BaMg2PAs [P4mm]; PBE (remark: without LO-TO splitting); top optical phonon: 363 cm⁻¹
zincblende boron phosphide; rev-vdW-DF2; bulk modulus: 164 GPa [measured: bulk modulus = 173 GPa]
Ni5Zn4Sn [P4/mmm]; revTPSS; density of states within about 0.2 eV of the Fermi level: 0.524 states/eV per atom
Al<sub>3</sub>As<sub>2</sub>Sb [P3m1, no. 156], biaxially strained by -1% in the (0001) plane; r2SCAN; lowest optical phonon at the zone centre (negative if imaginary): 39.28 cm⁻¹